| crystal | symmetry | system | theory | surface energy [J/m2] |
|---|---|---|---|---|
| Cs2MnSnTe4 | Fddd | (0 0 1) face, 12.7 Å thick film | SevenNet-0 (machine-learned potential) | 0.06 |